Simulation summary

free-standing Hf$_{0.5}$Zr$_{0.5}$O$_{2}$ slab (parent phase: monoclinic P21/c, orientation: (001), cation layers: 6), alternating Hf and Zr planes, +1.5% biaxial strain, clean surfaces by r2SCAN+rVV10 (remark: this method missed its lab check) => change from the bulk in the spacing between cation layers 1 and 2 (counted from the face with the higher vacuum level) 1.9 %, change from the bulk in the spacing between cation layers 2 and 3 (counted from the face with the higher vacuum level) 1.3 %, change from the bulk in the spacing between cation layers 3 and 4 (counted from the face with the higher vacuum level) 1.1 %, change from the bulk in the spacing between cation layers 4 and 5 (counted from the face with the higher vacuum level) 1.4 %, change from the bulk in the spacing between cation layers 5 and 6 (counted from the face with the higher vacuum level) 1.9 %